CuBSeS [Cc]
functional: r2SCAN
ρ$_{calc}$: 4.99 g cm⁻³
decomposition energy (negative if stable): 35 meV/atom
E$_{coh}$: 4.20 eV per atom

CoNb3S6 [P6322]
functional: r2SCAN
ρ$_{calc}$: 5.04 g cm⁻³
decomposition energy (negative if stable): -14 meV/atom
E$_{coh}$: 5.38 eV per atom
total DOS at the Fermi energy: 0.37 per eV per atom
experiment: density 5.14 g/cm³ (X-ray)

LaPtP [P6$_{3}$/mmc]
functional: r2SCAN
ρ$_{calc}$: 9.52 g cm⁻³
decomposition energy (negative if stable): -90 meV/atom
E$_{coh}$: 5.88 eV per atom
total DOS at the Fermi energy: 0.28 per eV per atom

NiNb$_{3}$S$_{6}$ [P6$_{3}$22]
functional: r²SCAN+rVV10
ρ$_{calc}$: 5.13 g cm⁻³
decomposition energy (negative if stable): -9 meV/atom
E$_{coh}$: 5.58 eV per atom
total DOS at the Fermi energy: 0.30 per eV per atom
experiment: density 5.15 g/cm³ (X-ray)